formula; symmetry; case; method; remark; ⁷³Ge principal hyperfine coupling constant of smallest magnitude [MHz]; ⁷³Ge A-tensor principal component (second largest in magnitude) [MHz]; ⁷³Ge principal hyperfine coupling constant (largest in magnitude) [MHz]
Ge; -; interstitial Ge, at the measured lattice, charge +1, spin 1/2, about Cs symmetry, nucleus: Ge with 4 Ge at 2.41 to 2.45 Å, 2.41 Å from the atom with the most spin; hybrid DFT (HSE06); "this charge is never the stable one; the isotropic part lacks core polarization"; -14.2; -14.6; -22.7
zinc-blende SiGe; -; B at the Si position neighboring a vacant Si site, an ordered alloy, charge -1, spin 1, about Cs symmetry, nucleus: Ge with 3 Si at 2.42 Å, with the most spin; hybrid DFT (HSE06); the isotropic part lacks core polarization; -103; -103; -125
rutile GeO2; P42/mnm; vacancy of Ge next to interstitial H, charge -2, spin 1/2, about Cs symmetry, nucleus: Ge with 6 O at 1.78 to 1.95 Å, 3.37 Å from the atom with the most spin, mean of 2 alike; hybrid DFT (HSE06); the isotropic part lacks core polarization; 0.70; 0.91; 0.96